With MS1, we obtain for a neutral Sn-on-Te antisite in SrSnSeTe [Pmm2] (32-atom cell) (remark: doubtful: the moment doesn't fit the electron count, so bands are partly filled on this k-mesh) a calculated gap between filled and empty levels of 0.000 eV.
Calculations on a neutral Bi vacancy (4-fold site) in HfZr2Ni4Bi4 [Fmm2] (33-atom supercell) with DFT-PBEsol yield a calculated gap between filled and empty levels of 0.000 eV.
With DFT-r2SCAN, we obtain for Te replacing Sb (next to 2 Ga and 2 In) in ordered In0.5Ga0.5As0.5Sb0.5 [Cm] (11.1% Te-doped) a calculated gap between filled and empty levels of 0.000 eV.
With HISS, we obtain for Ta replacing Y (6-fold site) in Y2VO5 [C2/c] (site fraction 1/8) a calculated gap between filled and empty levels of 3.296 eV, a net spin moment of the cell of 6 μB and a largest spin moment on one atom of 1.552 μB.
With DFT-PBEsol, we obtain for a neutral In antisite on the P site (site 7 of 7) in ordered In0.625Al0.375P0.875Sb0.125 [Pm] (32-atom supercell) a calculated gap between filled and empty levels of 0.000 eV.
Calculations on P replacing O in spinel GeCu2O4 [I41/amd] (site fraction 1/16) with PBEsol+U (remark: doubtful: the moment doesn't fit the electron count, so bands are partly filled on this k-mesh) yield a calculated gap between filled and empty levels of 0.000 eV.
With DFT-PBEsol, we obtain for Zn substituting for Ga in AgCd2GaS2Se2 [Pm] (1 in 4) a calculated gap between filled and empty levels of 0.000 eV.
Calculations on Si replacing N (next to 1 Mg and 3 Sc) in MgSc6SnN8 [P-42m] (site fraction 1/16) with DD-PBE0 yield a calculated gap between filled and empty levels of 1.075 eV, a net spin moment of the cell of 1 μB and a largest spin moment on one atom of 0.302 μB.
Calculations on O replacing N (site 1 of 2) in Al6N2P3As [Cm] (site fraction 1/6) with HISS yield a calculated gap between filled and empty levels of 0.872 eV, a net spin moment of the cell of 1 μB and a largest spin moment on one atom of 0.106 μB.
With DFT-PBEsol, we obtain for Ca3SiO [Imma] a calculated gap between filled and empty levels of 0.018 eV.
Calculations on Re replacing Ta (site 2 of 2) in SrTa2V2O11 [Cm] (site fraction 1/4) with HISS yield a calculated gap between filled and empty levels of 1.789 eV, a net spin moment of the cell of 2 μB and a largest spin moment on one atom of 1.015 μB.
With DFT-HSE06, we obtain for Mn replacing Zn (site 3 of 4) in Cd3Zn4O7 [Cm] (site fraction 1/12) a calculated gap between filled and empty levels of 1.041 eV, a net spin moment of the cell of 5 μB and a largest spin moment on one atom of 4.265 μB.